DFT results

Task: estimate the r2SCAN+rVV10 result for CdTlClF₂ (space group P4mm).
Answer: energy above hull 62 meV/atom, cohesive energy 3.30 eV/atom, density 6.27 g/cm³ and formation energy with spin-orbit coupling -1.902 eV/atom

Task: estimate the r2SCAN+rVV10 with HSE06 band edges result for V(Se) in Re₃TlSe₄Cl₂ (space group P-1) (site 2i at 0.46 0.86 0.9).
Answer: unpaired electrons (charge +1) 1 and unpaired electrons (charge 0) 0.00

Q: What does DFT-r2SCAN give for a random solid solution of Sc₅Ge₂.₂₅Sn₀.₇₅ (space group P6₃/mcm)?
A: The mixing energy is 14.3 meV/atom, the interaction parameter is 0.204 eV per shared site, the density is 4.73 g/cm³ and the volume above Vegard's law is 0.2 %.

Task: estimate the DFT-r2SCAN result for the (110) surface plane of Si₇C (space group P-43m) (top layer a half layer of Si, then Si).
Answer: surface energy 1.45 J/m2

Q: What does DFT-r2SCAN give for the (010) surface plane of Fe₅B₆ (space group Cmmm) (top layer a half layer of Fe, then B)?
A: The outer atoms move out from slab middle (Fe) is -0.33 Å.

Task: estimate the r2SCAN with HSE06 band edges result for Be(Mg) in BeMgS₂ (space group I-42d).
Answer: transition level above valence band (+1/0) 0.23 eV and transition level below conduction band (+1/0) 3.95 eV

Task: estimate the DFT-HSE06 result for Al(Mg) in BaMg(CO₃)₂ (barium magnesium carbonate) (space group R-3).
Answer: transition level above valence band (+1/0) 5.21 eV, transition level below conduction band (+1/0) 1.04 eV, transition level above valence band (-2/-3) 5.82 eV and transition level below conduction band (-2/-3) 0.44 eV

Q: What does DFT-HSE06 give for the (102) surface plane of AgBaTeF (space group P4/nmm) (top layer AgF, then Te, from the bulk band edges)?
A: The electron affinity is 1.89 eV.

Q: What does DFT-HSE06 give for Sbᵢ in PbSb2O6-type calcium metaantimonate (space group P-31m)?
A: The transition level above valence band (+3/+1) is 2.41 eV and the transition level below conduction band (+3/+1) is 2.38 eV.

Task: estimate the DFT-r2SCAN result for Si on Zr's site next to a vacancy of Zr in monoclinic ZrO2 (space group P21/c) (remark: the host may rearrange around Si_Zr–v_Zr(0); the host may rearrange around v_Zr(0); v_Zr can rearrange into a lower defect).
Answer: binding energy (positive if they attract) (Si_Zr(0) + v_Zr(0) → Si_Zr–v_Zr(0)) 0.92 eV

Q: What does DFT-HSE06 give for Ba(Cu) in Cu₂BaO₂ (space group I4₁/amd) (remark: further charges may be stable)?
A: The transition level above valence band (+1/0) is 2.56 eV and the transition level below conduction band (+1/0) is 0.02 eV.

Task: estimate the DFT-r2SCAN result for an isolated Al solute atom in D024 Pd₃Ti (remark: it replaces Ti).
Answer: heat of solution at saturation -0.18 eV and change of volume -1.4 Å³ per solute atom